Q: What does r²SCAN give for Tl2WBr6 [I4/m, no. 87]?
A: The mean atomic volume is 30.9 Å3/atom.

Q: What does PBEsol give for Ca2Au2PSb [P3m1, no. 156]?
A: The mean atomic volume is 22.4 Å3/atom.

Q: What does PET-OMat-S (machine-learned potential) give for Pt2AgCuAl4 [Pmm2]?
A: The mean atomic volume is 15.2 Å3/atom.

Task: estimate the PBEsol result for SnZrBr6 [R-3, no. 148].
Answer: mean atomic volume 31.4 Å3/atom

Q: What does r²SCAN give for SrRuPF [P4/nmm, no. 129]?
A: The mean atomic volume is 17.5 Å3/atom.

Task: estimate the EAM (force field) result for TiAg8 [I4/mmm, no. 139].
Answer: mean atomic volume 17.2 Å3/atom

Task: estimate the PBEsol result for RuRh2Pd [R-3m, no. 166].
Answer: mean atomic volume 13.7 Å3/atom

Task: estimate the PBEsol result for Y2NiGe [P21/m, no. 11].
Answer: mean atomic volume 21.0 Å3/atom

Q: What does PBEsol give for SrSiSO2 [P4/mmm]?
A: The mean atomic volume is 13.1 Å3/atom.

Task: estimate the PET-OMAD-S (machine-learned potential) result for K4Cu2SbBi [Amm2].
Answer: mean atomic volume 32.1 Å3/atom

Q: What does r²SCAN give for BaNiRuGe2 [I-4m2, no. 119]?
A: The mean atomic volume is 20.8 Å3/atom.

Task: estimate the r²SCAN result for RhPtCu4 [P4/mmm, no. 123].
Answer: mean atomic volume 12.6 Å3/atom

Q: What does PBEsol give for Al2Ga3N3As2 [C2, no. 5]?
A: The mean atomic volume is 14.9 Å3/atom.

Q: What does r²SCAN give for AgScInAl [Pmmm]?
A: The mean atomic volume is 19.3 Å3/atom.

Q: What does PBEsol give for Ga2NAs [R3m, no. 160]?
A: The mean atomic volume is 16.7 Å3/atom.

Task: estimate the r²SCAN result for Ti3Pd2PtGe2Si [Amm2].
Answer: mean atomic volume 15.3 Å3/atom

Task: estimate the SG4 result for TiRh2Ge [I4/mmm, no. 139].
Answer: mean atomic volume 13.9 Å3/atom

Task: estimate the PET-OMAD-S (machine-learned potential) result for MgTi2Mo [P4/mmm, no. 123].
Answer: mean atomic volume 17.2 Å3/atom

Task: estimate the r²SCAN result for Bi3AsSe3O4 [Amm2, no. 38].
Answer: mean atomic volume 19.4 Å3/atom

Q: What does PBEsol give for Ba4MgIn [P4/mmm, no. 123]?
A: The mean atomic volume is 45.2 Å3/atom.

Q: What does r²SCAN give for SnGe [C2/m, no. 12]?
A: The mean atomic volume is 28.7 Å3/atom.

Task: estimate the PBEsol result for Cr3MoC2 [Fmm2, no. 42].
Answer: mean atomic volume 9.5 Å3/atom

Q: What does PBEsol give for SrRuZnP [P4/nmm, no. 129]?
A: The mean atomic volume is 21.4 Å3/atom.

Task: estimate the PET-OMat-S (machine-learned potential) result for Hf3Nb3B4 [Amm2].
Answer: mean atomic volume 13.7 Å3/atom

Task: estimate the PBEsol result for Ca3CuIn3Si2 [P-62m].
Answer: mean atomic volume 21.8 Å3/atom

Task: estimate the PBEsol result for Co6BSi2 [P-62m, no. 189].
Answer: mean atomic volume 9.8 Å3/atom

Q: What does r²SCAN give for LiCa5Zn5Sn [Imm2, no. 44]?
A: The mean atomic volume is 23.3 Å3/atom.

Q: What does HSE06 give for Ca2MnV2O8 [C2/m]?
A: The mean atomic volume is 11.7 Å3/atom.

Q: What does PET-OMat-S (machine-learned potential) give for Cd2Zn4STe5 [Cm, no. 8]?
A: The mean atomic volume is 30.0 Å3/atom.

Task: estimate the SOGGA result for Ta3Ni [Pm-3n].
Answer: mean atomic volume 15.9 Å3/atom

Task: estimate the r²SCAN+D3(BJ) result for InSe [R-3m].
Answer: mean atomic volume 29.7 Å3/atom

Q: What does PET-OMat-S (machine-learned potential) give for Sr2PtPd3Al4 [P-4m2, no. 115]?
A: The mean atomic volume is 20.4 Å3/atom.